Task: estimate the MACE-MPA-0 (machine-learned potential) result for a neutral Si vacancy (site 11 of 14) in SnGeSi14 [P1] (48-atom cell, from the pure elements).
Answer: formation enthalpy 2.71 eV

Q: What does PBE0 give for a neutral vacant phosphorus site (site 1 of 2) in Cu₃P₂O₈ [R3, No. 146] (26-atom cell) (remark: not the ground state)?
A: The calculated E_LUMO − E_HOMO is 2.664 eV, the total spin magnetic moment of the cell is 5 Bohr magnetons and the largest local spin magnetic moment μ_spin is 0.785 Bohr magnetons.

Task: estimate the PBEsol result for RbLiH₂Cl₄ [I222, No. 23].
Answer: electron band mass 0.46 m_0

Q: What does HSE06 give for a (110)-oriented La₂RuPd surface [Fm3̄m, No. 225] (5.0 Å film)?
A: The calculated band gap is 0.00 eV.

Q: What does BEEF-vdW give for a substitutional calcium impurity at the barium site in Ba₃Nb₄O₁₂ [Im3̄m, No. 229] (1 in 6) (remark: doubtful)?
A: The density of states within about 0.4 eV of the Fermi energy is 0.184 states/eV per atom.

Task: estimate the r²SCAN result for the (100) surface of Cs3Ag2Cl3Br2 [I4/mmm] (5.1 Å film).
Answer: valence band maximum below the vacuum level 5.67 eV

Task: estimate the HSE06 result for a neutral vacant hafnium site (13-fold site) in Hf₅Bi₄ [I4/m, No. 87] (27-atom cell).
Answer: density of states within about 0.4 eV of the Fermi energy 0.693 states/eV per atom

Task: estimate the r2SCAN+SOC result for a (100)-oriented HfCu₄Zn₄ surface [I4/mmm, No. 139] (8.4 Å film) (remark: doubtful: it includes the strain energy of another functional's geometry).
Answer: surface energy 1.57 J m-2

Q: What does r2SCAN+D3(BJ)-ATM give for a (010)-oriented CaTa₂O₆ surface [C2/m, No. 12] (5.7 Å film)?
A: The conduction band minimum below the vacuum level is 2.36 eV.

Task: estimate the PBEsol result for a (110)-oriented HfCu₂In surface [Fm3̄m, No. 225] (6.7 Å film).
Answer: workfunction 4.59 eV

Q: What does optB88-vdW give for a neutral vacant selenium site (next to 3 In and 1 Sn) in SnGeIn₄Se₈ [R3m, No. 160] (28-atom cell, from the pure elements) (remark: doubtful: it includes the strain energy of another functional's geometry)?
A: The formation enthalpy is 0.19 eV.

Task: estimate the PBEsol result for a film with its surfaces parallel to the (010) planes of In₅Ge (about 8 Å thick).
Answer: density of states within about 0.2 eV of the Fermi energy 0.474 states/eV per atom

Q: What does PBEsol give for a substitutional germanium impurity at the aluminum site in NiAs-type AlAs (1 in 24)?
A: The ΔE_sub is 0.94 eV.

Q: What does PBEsol give for a film with its surfaces parallel to the (100) planes of Sc₂Pt₂Ga (about 8 Å thick (on the ordered crystal's own axes))?
A: The density of states within about 0.2 eV of the Fermi energy is 0.738 states/eV per atom.

Task: estimate the PBEsol result for a neutral vacant phosphorus site (site 1 of 2) in Al₄P₂AsSb [I4̄, No. 82] (40-atom cell, from the pure elements).
Answer: formation enthalpy 3.21 eV

Q: What does BEEF-vdW give for a substitutional iridium impurity at the ruthenium site in CsCl-type RuSi [Pm3̄m, No. 221] (1 in 16)?
A: The density of states within about 0.4 eV of the Fermi energy is 0.249 states/eV per atom.

Task: estimate the r²SCAN result for a (010)-oriented In₃AlN₃P surface [Cm, No. 8] (10.7 Å film).
Answer: conduction band minimum below the vacuum level 4.11 eV

Task: estimate the PBE0@PBE result for a nanosheet of Ga₂TeSe [P3m1, No. 156] (1 layer) (remark: doubtful).
Answer: conduction band minimum below the vacuum level 3.14 eV

Task: estimate the BEEF-vdW result for a substitutional titanium impurity at the yttrium site in MgYCu₂ [Fm3̄m, No. 225] (1 in 8).
Answer: density of states within about 0.4 eV of the Fermi energy 0.666 states/eV per atom

Task: estimate the r²SCAN result for a substitutional chlorine impurity at the oxygen site (site 1 of 2) in Ba₂SrO₃ [Fddd, No. 70] (1 in 12).
Answer: a 7.731 Å, lattice constant b 10.98 Å, c-axis lattice parameter 23.33 Å, mean dopant-site bond length (CN = 6) 2.982 Å and ΔV_atom/V_atom 3.791 %

Q: What does HSE06 give for a film with its surfaces parallel to the (101̄1) planes of Cr₂Pd₂C (about 7 Å thick (on the ordered crystal's own axes), with Ti for the outermost Cr)?
A: The workfunction is 3.84 eV.

Q: What does PBEsol give for Cd₃Zn₅S₅Se₃ [Pm, No. 6]?
A: The calculated widest DOS gap near the Fermi level E_F is 1.003 eV and the calculated E_LUMO − E_HOMO is 1.003 eV.

Task: estimate the SOGGA result for a neutral carbon interstitial defect in Pd₁₃Cu₃ [Amm2, No. 38] (32-atom cell, Pd-rich) (remark: doubtful: it includes the strain energy of another functional's geometry).
Answer: formation enthalpy 0.09 eV

Task: estimate the r²SCAN result for BaPtGaPbGe [Aem2].
Answer: V/N 24.4 Å^3/atom

Q: What does r²SCAN give for a neutral vacant oxygen site (site 2 of 7) in Na₂S₂O₇ [P1̄, No. 2] (44-atom cell, from the pure elements)?
A: The formation enthalpy is 2.63 eV.

Task: estimate the HLE17 result for a (010)-oriented Cd₂HgO₃ surface [Imm2, No. 44] (21.7 Å film).
Answer: valence band maximum below the vacuum level 7.09 eV

Task: estimate the rev-vdW-DF2 result for a substitutional silver impurity at the palladium site (13-fold site) in Pd₃B [Pnma, No. 62] (1 in 24) (remark: doubtful: it includes the strain energy of another functional's geometry).
Answer: ΔE_sub 0.68 eV

Task: estimate the PBEsol result for a substitutional bismuth impurity at the scandium site in BaScO₃ [Pm3̄m, No. 221] (1 in 8).
Answer: ΔE_sub 3.65 eV

Task: estimate the r2SCAN+D3(BJ) result for HfNbIn [I4mm, No. 107].
Answer: V/N 20.1 Å^3/atom

Task: estimate the vdW-DF3-opt1 result for Ba3Sr4 [I4/mmm] (remark: doubtful: it includes the strain energy of another functional's geometry).
Answer: ΔH_f 0.03 eV per atom

Task: estimate the PBEsol result for a substitutional oxygen impurity at the fluorine site (6-fold site) in Rb₂PdF₅ [P4/mmm, No. 123] (1 in 20).
Answer: ΔE_sub 1.98 eV

Q: What does r²SCAN give for K₃Ta₂PbO₉ [P3̄m1, No. 164]?
A: The a is 5.766 Å and the c-axis lattice parameter is 7.082 Å.